Simulation summary

DFT (r2SCAN) gives a rhombohedral ScNbNi2Sn2(10-14) slab [R3m, rhombohedral] (spin-unpolarized) (remark: may be polar) a surface energy γ of 1.91 J/m².
DFT (r2SCAN) predicts that tetragonal La4Zn2O [I4/mmm, tetragonal] has a lowest principal value of ρ_e-ph at room temperature from the r2SCAN functional of 50.89 μΩ-cm, a maximum-to-minimum directional resistivity ratio from the r²SCAN functional of 1.12, a phonon-limited resistivity at 77 K from the Ziman formula (r2SCAN) of 10.48 μΩ-cm, a temperature coefficient of the phonon-limited resistivity at room temperature in r2SCAN of 0.349 % per K, a Drude momentum relaxation time at room temperature calculated with r²SCAN of 15.9 fs and a Drude plasma frequency calculated with r2SCAN of 2.42 eV.
r²SCAN+rVV10 predicts that monoclinic BaSF [C2/m, monoclinic] has a bulk modulus K of 51 GPa.
r²SCAN+U gives CdNi2TeO6 [R3] an atomic volume of 11.3 Å^3/atom.
r²SCAN+rVV10 gives CrB-type yttrium monosilicide a bulk modulus K of 95 GPa.
DFT (r2SCAN) gives trigonal Ti3Ta2C4 [P-3m1, trigonal] an elastic shear modulus of 187 GPa and an E of 452 GPa.
r²SCAN+D4 predicts that orthorhombic silicon monoselenide [Pnma, orthorhombic] has a bulk modulus K of 24 GPa.
Ziman's formula (on r²SCAN's electron-phonon coupling, with PBEsol's spin-orbit correction) predicts that trigonal Sc2HfN3 [P-3m1, trigonal] has a temperature coefficient of the phonon-limited resistivity at room temperature of 0.493 % per K.
r²SCAN+rVV10 predicts that tetragonal ordered Mg0.6Hg0.4Se [I-4m2, tetragonal] has an electron DOS mass of 0.15 m0, a hole DOS mass of 2.67 m0, a smallest vertical gap to the next band up among states near the conduction band edge of 1.97 eV, a smallest principal value of the conduction-band effective mass tensor of 0.15 m0, a heaviest principal electron mass of 0.20 m0 and an energy separation between the CBM and the opposite-spin conduction band edge of 0.00 eV.
hybrid DFT (HSE06) predicts that rhombohedral GeP2Se6 [R3, rhombohedral] has a p-type Fermi surface complexity factor calculated with the HSE06 hybrid functional of 4.1, a smallest principal hole effective mass (HSE06) of 0.96 m0, a HSE06-calculated hole mass m_h along the highest-mass direction of 10.22 m0, a minimum same-k energy spacing between the topmost valence band and the next near the valence band maximum in HSE06 of 0.07 eV, an assured hole Fermi surface complexity factor (HSE06) of 2.8 and an assured m*_DOS,h (HSE06) of 2.03 m0.
r²SCAN+rVV10 predicts that Ac2PtSe [R-3m] has an atomic volume of 31.4 Å^3/atom.
DFT (r2SCAN) predicts that La4Ru3 [C2/m] has a density of 8.25 g/cc, an energy above the convex hull of competing phases of 40 meV atom⁻¹, a cohesive energy per atom of 5.18 eV per atom and a density of states at the Fermi level of 0.53 per eV per atom.